Calculations on a Ba substitutional on Mo in molybdenite (molybdenum(IV) sulfide) (space group P63/mmc, no. 194) with HSE06 (remark: further charges may be stable) yield a transition level above valence band (0/-1) of 0.29 eV, a transition level below conduction band (0/-1) of 1.16 eV, a transition level above valence band (-1/-2) of 1.23 eV and a transition level below conduction band (-1/-2) of 0.22 eV.
With r²SCAN+rVV10 with HSE06 band edges, we obtain for a H interstitial in V2O3(SeO3)2 (space group P21/c, no. 14) (in the growth that favours it most) (remark: further charges may be stable) a formation energy with Fermi level in mid gap of -0.25 eV.
With r²SCAN, we obtain for Fe5Co (10-10) (space group P-3m1, no. 164) (outermost layer 2 Fe, subsurface FeCo) a tensile surface stress averaged over directions of 2.3 N/m.
With r²SCAN, we obtain for ScCoGe (101) (space group Pnma, no. 62) (outermost layer ScGe, subsurface Sc) a moment within spheres of topmost atoms (Co) of 1.07 μB.